Bi3AsS6 [#36], Te incorporated on the S sublattice (next to 1 As and 3 Bi), site fraction 1/24
functional: r²SCAN0
theoretical widest gap near the Fermi level: 2.686 eV
theoretical gap between filled and empty levels: 2.686 eV

HgIn2Se2Te2 [C2], Pb substituting for In (site 1 of 2), 1 in 10
functional: GGA-PBEsol
remark: doubtful
theoretical widest gap near the Fermi level: 0.354 eV
theoretical gap between filled and empty levels: 0.000 eV